Simulation summary

Formula & Symmetry & System & Theory & Remark & Result \\
\hline
amorphous Si3N4 with 4.3 NH2 and 4.3 NH per nm² & - & reaction N-H* + TaCl5 → N-TaCl4* + HCl, 1.16 nm² cell, gas at 10 Pa & transition-state theory on HSE06-D3(BJ)//r²SCAN+rVV10 & r2SCAN+rVV10 missed its lab check on sticking probabilities; its edge-sharing tetrahedra may be unusually reactive; one patch of a glass that a learned potential made; the adsorbed by-product has given its proton to another atom; the slab has a lower form & base-10 logarithm of the reverse rate coefficient in s⁻¹ at 250 °C 7.5 \\
single adatom of Ru on Cu(100) with one quarter of its top-layer sites taken by Pd & - & - & transition-state theory on RPBE with r²SCAN+rVV10's prefactor & not checked against measurements; the added element's arrangement is assumed; the prefactor is assumed, and may be tenfold off & per-path rate constant for adatom exchange with a surface atom at 25 °C 410 s⁻¹; per-path rate constant for adatom exchange with a surface atom at 100 °C 43000 s⁻¹; per-path rate constant for adatom exchange with a surface atom at 250 °C 8.5e+06 s⁻¹; per-path rate constant for adatom exchange with a surface atom at 400 °C 1.6e+08 s⁻¹ \\
wurtzite BeO & P63mc & Li on Be's site & r²SCAN & - & QTAIM charge of the Li atom with the defect in the -1 charge state 0.87 e \\
Ru & #194 & sheared along [0001] on (10-10), cell otherwise free to relax & PBEsol & - & Cauchy shear stress at 1.4% shear strain 2.88 GPa; Cauchy shear stress at 3.5% shear strain 7.13 GPa; Cauchy shear stress at 7% shear strain 13.6 GPa; Cauchy shear stress at 10.5% shear strain 18.1 GPa; Cauchy shear stress at 12.2% shear strain 19.3 GPa; Cauchy shear stress at 13.5% shear strain 19.8 GPa \\
substrate-free ZrO₂ film 8 cation layers thick, cut parallel to the (112) plane of the tetragonal P42/nmc crystal & - & indices for (a, b, c) = (3.6, 3.6, 5.2) Å, 4 H₂O(ads) per 37 Å² on each side & r²SCAN+rVV10 & not checked against measurements; it may have no barrier to the lower form; only metastable & avg. M–H₂O bond length (surface H₂O, bound to 1 cation) 2.40 angstrom; average Bader charge of surface H₂O bonded to 1 cation -0.03 e \\
amorphous In-Ga-Zn-O (In:Ga:Zn = 2:2:1) & - & In atom (with a share of the trapped electrons; neighbours O at 2.15, 2.17, 2.19 and 2.30 Å; nearest metal In at 2.91 Å; 2.95 Å from the defect) at interstitial H (charge -1; as a hydroxyl; nearest metals Zn at 2.5 Å, Ga at 2.5 Å, In at 2.8 Å, Zn at 2.8 Å and In at 3.0 Å) & r²SCAN & a learned potential made the glass; metals trap two of the electrons, and in HSE06 such forms are almost never as stable as charge +1 & gain ΔNs in sphere-integrated s-state occupation, referenced to the same atom in the defect-free system 0.10 \\
IrAl & #221 & Cu_{Al} center & LAK + defect scattering theory & not checked against measurements; may not be converged with the cell's size; spin-orbit coupling would change it & residual resistivity per atomic percent in the dilute limit 10.0 μΩ cm per at.% \\
TiSi₂ & #70 & N bound to the Ti vacancy, N adjacent to 2 Si & r²SCAN & not checked against measurements & binding energy Eb between the vacancy and the N interstitial (zero-point vibrations omitted, positive if binding is favourable) 0.68 eV; binding energy Eb between the vacancy and the N interstitial (zero-point vibrations included, positive if binding is favourable) 0.70 eV \\
amorphous In-Ga-Zn oxide (In:Ga:Zn = 2:1:2) & - & In atom (bonded to 5 O; 3.33 Å from the defect) at an O vacancy holding one H (charge -1; as H on metal; the missing O was bonded to 2 Ga and 1 Zn; nearest metals Zn at 1.7 Å, Ga at 1.8 Å, Ga at 2.6 Å, Zn at 2.9 Å and In at 3.2 Å) & HSE06 on r²SCAN geometries & such values missed their lab check, which had only other elements; a learned potential made the glass; it may ionize in a larger cell; metals trap two of the electrons, and in HSE06 such forms are almost never as stable as charge +1; includes a lasting rearrangement of the glass & ¹¹⁵In quadrupolar coupling constant C_Q -209 MHz \\
a-InZnO (In:Zn = 1:5) & - & O atom (neighbours Zn at 1.90 Å (which has 3 O), Zn at 1.94 Å (4 O), Zn at 2.00 Å (4 O), In at 2.26 Å (5 O); 2.7 Å from the defect) at an O vacancy holding two H (charge +1; as two H on metals; the missing O was bonded to 4 Zn; nearest metals Zn at 1.8 Å, Zn at 1.9 Å, Zn at 2.3 Å, Zn at 2.4 Å and Zn at 3.1 Å) & HSE06 on r²SCAN geometries & a learned potential made the glass; the structure isn't a minimum in HSE06; this form is never the stable one in HSE06 & isotropic hyperfine interaction constant of the ¹⁷O nucleus -8.4 MHz; smallest-magnitude ¹⁷O A-tensor principal component 5.3 MHz; ¹⁷O hyperfine tensor eigenvalue of second-largest magnitude 5.4 MHz; ¹⁷O hyperfine tensor eigenvalue of greatest magnitude -35.9 MHz \\
SeWS/SWSe bilayer of Janus WSSe in the AbA BcB configuration & - & registry given bottom first, anions in caps, symmetric dual-gate FET doping, electronic T = 300 K, frozen ions & rev-vdW-DF2 & not checked against measurements & fractional carrier population of layer 1 from the bottom at a p-type doping of 3×10¹³ cm⁻² 0.47; fractional carrier population of layer 2 from the bottom at a p-type doping of 3×10¹³ cm⁻² 0.53; fractional carrier population of layer 1 from the bottom at a p-type doping of 1×10¹³ cm⁻² 0.47; fractional carrier population of layer 2 from the bottom at a p-type doping of 1×10¹³ cm⁻² 0.53; fractional carrier population of layer 1 from the bottom at a p-type doping of 0.3×10¹³ cm⁻² 0.47; fractional carrier population of layer 2 from the bottom at a p-type doping of 0.3×10¹³ cm⁻² 0.53 \\
amorphous Al2O3 with 7.2 OH per nm² & - & MoOF4 adsorbed on a full inhibitor layer of aniline (bound by aniline + OH* → C6H6N* + H2O; 4.5 per nm²), less one molecule per cell,, 1.11 nm² cell & transition-state theory on rev-vdW-DF2//r²SCAN+rVV10 & not checked against measurements; one patch of a glass that a learned potential made; the adsorbed precursor has a lower state, perhaps behind a barrier; the slab has a lower form; with estimated vibrations & Arrhenius E_des for intact molecular desorption at 400 °C 0.81 eV; log10(k_des/s⁻¹) for molecular desorption at 250 °C 10.2; log10(k_des/s⁻¹) for molecular desorption at 400 °C 12.0; log10(k_des/s⁻¹) for molecular desorption at 550 °C 13.1 \\